Calculated properties

According to r2SCAN on r2SCAN+rVV10 geometries, a free-standing (100) film of 6 cation layers cut from β (C2/m) Ga2O3 (indexed on a 12.2 × 3.0 × 5.8 Å cell, 2×1 cell, bare, doped with 1 In for Ga per 35 Å² cell, dopants in the outermost cation layer) (remark: the same calculation in r2SCAN+rVV10 missed its lab check) has an E(In at site) − E(In at mid-film), negative if favorable of -0.395 eV per In.